DFT results

With PET-OMAD-S (machine-learned potential), we obtain for GeSi2O6 [No. 21] (+0.8% equibiaxial strain in (001)) a strain-induced change in total energy of 0.672 meV/atom and a mean biaxial stress (tension positive) of 0.913 GPa.